First-principles data

MnSb4O6Cl2 (P212121, no. 19) was studied in r2SCAN+U, where its electron occupation of the 2p subshell per oxygen atom equals 5.1, its VBM-referenced center of mass of the occupied O 2p partial DOS equals -3.61 eV, its electron occupation of the 3p subshell per chlorine atom equals 5.6 and its VBM-referenced center of mass of the occupied Cl 3p partial DOS equals -2.11 eV.
Ba2AuAs3 (Fmmm) was studied in r2SCAN+rVV10, where its reflectance (λ = 450 nm) equals 41 %, its reflectance (λ = 550 nm) equals 44 %, its reflectance (λ = 633 nm) equals 43 % and its reflectance (λ = 650 nm) equals 42 %.
Within r2SCAN+U, Mn2MgAsO4 (C2/c, no. 15) is found to have an electronic density of states at the Fermi level N(E_F) of 0.017 per eV per atom.
Within r2SCAN+rVV10, C14H12Co3N2O12 (P-1, no. 2) is found to have a calculated band gap E_g of 1.39 eV.
Within r2SCAN, Pd2SrAsH (Cmcm, no. 63) is found to have an electronic density of states at the Fermi level N(E_F) of 0.28 per eV per atom.
ZrScBa2Se6 (Fm-3m, no. 225) was studied in r2SCAN+rVV10, where its average volume per atom equals 28.4 Å^3/atom.
Within r2SCAN+U, GaInFeO4 (Imma, no. 74) is found to have an average atomic basin volume of iron from Bader analysis of 9.2 Å^3, an average atomic basin volume of indium from Bader analysis of 11.0 Å^3, an average atomic basin volume of gallium from Bader analysis of 9.2 Å^3 and an average atomic basin volume of oxygen from Bader analysis of 12.9 Å^3.
AlPtLa2 (Amm2, no. 38) was studied in r2SCAN (remark: metallic, and in good metals electrons carry most of the heat), where its bulk/shear modulus ratio equals 5.94, its longitudinal sound velocity equals 3.18 km/s, its transverse speed of sound equals 1.18 km/s, its Debye sound velocity v_D equals 1.34 km/s, its Debye characteristic temperature equals 133 K and its minimum lattice contribution to the thermal conductivity equals 0.34 W/mK.
Within r2SCAN+rVV10 shifted to the HSE06 gap, C30H28Cu2N6O12 (P-1, no. 2) is found to have a refractive index n (λ → ∞) of 1.77, an optical permittivity ε_opt of 3.12, an optical constant n at 589 nm of 1.81, a Δn (long-wavelength limit) of 0.192, a birefringence Δn at 589 nm of 0.212 and a V_d of 25.
Sn4NiBa3 (Pmmn, no. 59) was studied in r2SCAN, where its ε″ (interband, 3 eV) equals 13 and its ε″ (interband, 5 eV) equals 6.8.
Ga4Au7Ca3 (C2/m, no. 12) was studied in r2SCAN, where its electron occupation of the 5d subshell per gold atom equals 9.7, its centre of gravity of the occupied Au 5d states with respect to the Fermi energy equals -4.97 eV, its electron occupation of the 4s subshell per gallium atom equals 1.5, its centre of gravity of the occupied Ga 4s states with respect to the Fermi energy equals -6.56 eV, its electron occupation of the 4p subshell per gallium atom equals 2.7 and its centre of gravity of the occupied Ga 4p states with respect to the Fermi energy equals -3.24 eV.
Within r2SCAN+rVV10, Bi2Po3 (R-3m, no. 166) is found to have a calculated band gap with SOC of 0.00 eV.